First-principles data

## fluoroperovskite CaCsF3
r²SCAN results
remark: without LO-TO splitting
maximum zone-center phonon frequency (no LO-TO splitting): 370 cm-1

## NiOPY [P4/nmm, tetragonal]
GGA-PBEsol results
e-ph-limited resistivity at room temperature, minimised over current direction: 19.35 uOhm cm
electrical resistivity anisotropy ratio (max/min): 71.95
resistivity of a square wire of width 8 nm at room temperature: 27.4 uOhm cm